Calculated properties

r²SCAN-L predicts that TiPt₂S₂Se₄ [P3m1, trigonal] ((0001) plane strained biaxially by -1.5%) (remark: doubtful: the gap is so narrow that the bands may be crossed or inverted) has a theoretical direct band gap of 0.243 eV.

PET-OMat-S (machine-learned potential) gives Cd₄SSe₃ [R3m, rhombohedral] ((0001) plane strained biaxially by +2%) an E(ε) − E(0) of 5.896 meV atom⁻¹ and a mean biaxial stress (tension positive) of 1.591 GPa.

r²SCAN gives BeTe [P42/mnm] (+2% uniaxial strain along [110]) a unit-cell edge length a of 6.919 Å, a cell parameter along the c axis of 4.004 Å, a crystallographic density D_x of 4.736 g/cm³, an average distance from each atom to its closest neighbor of 2.432 Å, a shortest Be–neighbor distance in the first coordination shell of 2.427 Å and a longest Be bond length in the first coordination shell of 2.489 Å. Experimentally, unstrained BeTe (zincblende, F-43m) has a density of 5.09 g/cm³ (calculated density).

HISS predicts that Pb₂C [I4̄m2, tetragonal] has an average volume per atom of 24.1 Å^3/atom.

PET-OMAD-S (machine-learned potential) gives Li₂BaP₂ [I4/mmm, tetragonal] a bulk modulus B of 43 GPa.

GGA-PBEsol gives NiAs-type NbS [P63/mmc] (remark: without LO-TO splitting) a highest Γ-point phonon frequency of 398 cm⁻¹.

GFN1-xTB (tight binding) predicts that Pb₄SSe₂Te [R3m, rhombohedral] has an average volume per atom of 26.3 Å^3/atom.

HSE predicts that Sc₂HfZn₆ [P6/mmm, hexagonal] has a N(E) within ~0.2 eV of E_F of 0.566 states/eV per atom.

HSE predicts that TaNb₂Mo₃ [P4/mmm, tetragonal] (cell parameters taken from TaW₂Mo₃) has a N(E) within ~0.2 eV of E_F of 0.545 states/eV per atom.

r²SCAN gives MgCa₄O₅ [I4/m, tetragonal] (remark: doubtful) a CBM effective mass of 0.61 m₀.

HISS predicts that Mg₂AgZn₂Hg [C2/m, monoclinic] has a theoretical band gap of 0.00 eV.

MACE-MPA-0 (machine-learned potential) predicts that Na₂RuZnC₆N₆ [Fm3̄m, cubic] has an average volume per atom of 18.9 Å^3/atom.

LDA gives Sn4N [Cmmm] a ΔH_f of 0.22 eV per atom.

HSE predicts that SnSi₃Ge₆ [Cm, monoclinic] (at a pressure of 2 GPa) has a unit-cell edge length a of 20.73 Å, a lattice parameter b of 3.991 Å, a cell parameter along the c axis of 5.650 Å, a crystallographic density D_x of 4.714 g/cm³, an average distance from each atom to its closest neighbor of 2.401 Å and a shortest Si–neighbor distance in the first coordination shell of 2.379 Å.

GGA-PBEsol gives GaAlB₃N₅ [R3m, rhombohedral] (at a pressure of 10 GPa) an average volume per atom of 7.6 Å^3/atom.

HSE gives MgInGa4S8 [F-43m] (-2% uniaxial strain along [111]) a N(E) within ~0.4 eV of E_F of 0.161 states/eV per atom, an E(ε) − E(0) of 2.311 meV atom⁻¹ and a uniaxial stress σ (positive in tension) of -1.818 GPa.